Within GGA-PBE, Al₂AsIn₂PSb₂ (Pm) is found to have a calculated density of 4.523 g/cm^3, a mean nearest-neighbour distance of 2.537 Å, a mean bond length at the As site for 4-fold coordination of 2.630 Å and a mean bond length at the P site for 4-fold coordination of 2.569 Å.
Al₃As₂InN₂ (Pm) was studied in GGA-PBE, where its calculated density equals 4.348 g/cm^3, its mean nearest-neighbour distance equals 2.070 Å, its a equals 6.072 Å, its b lattice parameter equals 3.627 Å, its cell length c equals 6.479 Å and its conventional unit cell angle β equals 90.15 °.
Ag₂LaMg (Fm3̄m) was studied in GGA-PBEsol, where its calculated density equals 6.927 g/cm^3, its mean nearest-neighbour distance equals 3.090 Å, its a equals 7.136 Å, its mean bond length at the Mg site for 8-fold coordination equals 3.090 Å and its mean bond length at the Ag site for 8-fold coordination equals 3.090 Å.
Bi₂GeSb₂SnTe₈ (C2/m) was studied in r²SCAN, where its calculated density equals 7.002 g/cm^3, its mean nearest-neighbour distance equals 2.992 Å, its a equals 26.78 Å, its b lattice parameter equals 4.315 Å, its cell length c equals 7.735 Å and its conventional unit cell angle β equals 96.12 °.
Within GGA-PBEsol, Zn4HfZr3O12 (R3) is found to have a calculated density of 6.502 g/cm^3, a mean nearest-neighbour distance of 2.009 Å, an a of 5.286 Å, a cell length c of 28.68 Å, a mean bond length at the Zr site for 6-fold coordination of 2.102 Å and a mean bond length at the Hf site for 6-fold coordination of 2.081 Å.
Ba3TiNb2O9 (P-3m1) was studied in GGA-PBE, where its calculated density equals 6.345 g/cm^3, its mean nearest-neighbour distance equals 2.212 Å, its a equals 5.797 Å, its cell length c equals 7.100 Å, its mean bond length at the Ti site for 6-fold coordination equals 2.047 Å and its mean bond length at the Nb site for 6-fold coordination equals 2.051 Å.
Within r²SCAN, Bi₃K₂S₆Tl (C2/m) is found to have a calculated density of 5.587 g/cm^3, a mean nearest-neighbour distance of 2.929 Å, an a of 7.143 Å, a b lattice parameter of 12.37 Å, a cell length c of 7.784 Å and a conventional unit cell angle β of 107.8 °.
Within GGA-PBE, CHf₂N₂Zr (C2) is found to have a calculated density of 11.09 g/cm^3, a mean nearest-neighbour distance of 2.277 Å, an a of 5.637 Å, a b lattice parameter of 9.761 Å, a cell length c of 5.640 Å and a conventional unit cell angle β of 109.6 °.